Calculated properties

## Ca₄Ti₃O₁₀(100) surface (space group P2₁/c, No. 14)
r2SCAN results
surface energy: 0.91 J/m2

## MgZnSe₂(112) surface (space group P4̄m2, No. 115)
r2SCAN results
surface energy: 0.47 J/m2

## BiGeSbO₆(0001) surface (space group P312, No. 149)
r2SCAN results
surface energy: 0.77 J/m2

## Zr₅As₃O(101̄2) surface (space group P6₃/mcm, No. 193)
PBEsol results
surface energy: 1.51 J/m2

## Sr8CrSn7O24 (space group P-1), (010) surface
r2SCAN results
surface energy: 1.29 J/m2

## TiNb2Co2NiSi3 (space group Pnma), (011) surface, no spin
r2SCAN results
surface energy: 2.67 J/m2

## B₂SO₆(011) surface (space group P2₁/c, No. 14)
r²SCAN+rVV10 results
surface energy: 0.32 J/m2

## NaLu2CuSe4 (space group R3m), (11-20) surface
r²SCAN+rVV10 results
surface energy: 0.86 J/m2